clean α-Al2O3(0001), surface Al atom (bonded to 5 O; 1.5 Å below the adsorbate-free surface's top heavy atom) beside reacted CF2 (split into CF (on Al and O) and F (on Al)), coverage 0.73 × 10¹⁴ cm⁻² by r²SCAN ΔSCF on r²SCAN+rVV10 geometries (remark: its lab check passed, but had no case like this; other products may be lower) => Al 2p3/2 core-level shift with respect to the substrate line 0.32 eV, initial-state term of ΔEB(Al 2p3/2) relative to the substrate line 0.17 eV, final-state (screening) contribution to the Al 2p3/2 binding energy shift from the substrate line 0.15 eV
ditantalum silicide (Ta2Si) (I4/mcm, No. 140), tantalum-on-silicon-site plus silicon monovacancy pair by r2SCAN (remark: this method missed its lab check on diffusion in compounds; a lower path may exist) => basal-plane migration energy 6.50 eV, sum of defect formation energy and basal-plane migration barrier, stoichiometric crystal at 300 °C 11.83 eV
a-InGaO (In:Ga = 2:1), In atom (bonded to 6 O at 2.06 to 2.35 Å), defect-free quenched configuration #2 by r2SCAN (remark: such values missed their lab check, which had only other elements; a learned potential made the glass) => ¹¹⁵In NMR quadrupolar coupling parameter C_Q 109 MHz, quadrupolar asymmetry parameter ηQ 0.64
an isolated pair of neutral P and As atoms, lowest electronic state found by scalar-relativistic r²SCAN => energy of the highest occupied orbital at an internuclear distance of 1.1 Å -4.57 eV, energy of the highest occupied orbital at an internuclear distance of 1.2 Å -5.13 eV, energy of the highest occupied orbital at an internuclear distance of 1.3 Å -5.67 eV, energy of the highest occupied orbital at an internuclear distance of 1.4 Å -6.12 eV, energy of the highest occupied orbital at an internuclear distance of 1.5 Å -6.48 eV, energy of the highest occupied orbital at an internuclear distance of 1.6 Å -6.74 eV
B-doped wurtzite AlN with B on 8.33% of cation sites, (0001) film, +3% biaxial strain, one Al44B4N48 SQS, lowest-barrier unconstrained switching path found, 48 f.u. by LDA (remark: not checked against measurements) => barrier height for polarization switching 76.8 meV per formula unit
gaseous Zn(OH)(hfac), name: (hexafluoroacetylacetonato)(hydroxo)zinc by binary-encounter-Bethe (BEB) theory on Hartree-Fock orbitals with an ωB97M-V threshold (remark: not checked against measurements) => ionization rate constant Kiz for Maxwellian electrons at Te = 2 eV 1.3e-16 m³/s, ionization rate constant Kiz for Maxwellian electrons at Te = 3 eV 1.3e-15 m³/s, ionization rate constant Kiz for Maxwellian electrons at Te = 5 eV 1.1e-14 m³/s, ionization rate constant Kiz for Maxwellian electrons at Te = 10 eV 7.6e-14 m³/s
gaseous WOF, name: fluorooxotungsten by CCSD(T)//ωB97X-D3(BJ) (remark: not checked against measurements) => vertical ionization energy 9.44 eV, IP_ad 8.80 eV, vertical electron affinity (VEA) 1.76 eV
Ir adatom on free-standing 1L 1H-WSe2 with one top-face Se atom exchanged for O, adsorbed from above by r²SCAN+rVV10 (remark: this method missed its lab check) => out-of-plane position relative to the sheet centre plane 2.27 Å